Calculated properties

FrNa₂AsSe₄ in I4̄2m by r2SCAN meta-GGA => volume per atom 33.1 Å^3/atom
Ta₂Pd in P4/nmm by EAM (force field) => Voigt–Reuss–Hill shear modulus 54.24 GPa, aggregate Young's modulus Y (VRH) 147.5 GPa, c11 217.3 GPa, c12 157.7 GPa, c13 156.2 GPa, c33 207.7 GPa
Zr₃FeO in Pm3̄m by r2SCAN meta-GGA (remark: not the ground state) => E_f -1.04 eV per atom
Pt3Ag2Cu in P-3m1 by DFT-LDA => E_f -0.08 eV per atom
NaAgGa₂Te₄ in I4̄ by optB88-vdW => volume per atom 33.0 Å^3/atom
TlHCl₂ in R3̄m by DFT-LDA => orientationally averaged effective hole mass (harmonic average) 2.362 m_e, c11 18.56 GPa, c12 17.61 GPa, c13 20.04 GPa, c33 29.71 GPa
MgPt2In in I4/mmm, +1.5% biaxial strain in the (001) plane by r2SCAN meta-GGA => volume per atom 16.7 Å^3/atom
SrPd5 in P6/mmm by PET-OMAD-S (machine-learned potential) => c44 58.87 GPa, Poisson's ratio (Hill) 0.311, longitudinal sound speed in the polycrystalline material 4.570 km s⁻¹, transverse acoustic velocity vT in polycrystalline form 2.393 km s⁻¹, θD from elastic constants 303.7 K
AuBiS2 in R-3m by DFT-LDA => lowest zone-center optical phonon frequency (negative if imaginary) 44.62 cm-1
InGa₄P₂As₃ in R3m, +2.4% isotropic strain within the (0001) plane by r2SCANh => calculated minimum vertical band gap 1.203 eV, E(ε) − E(0) 13.52 meV/atom, ⟨σ∥⟩ (tension positive) 3.817 GPa
BaLaCd₂Zn₂ in P3̄m1 by mBEEF => E_f -0.38 eV per atom
BeAg2SnS4 in I-42m by r2SCAN meta-GGA => electron effective mass m* 0.19 m_e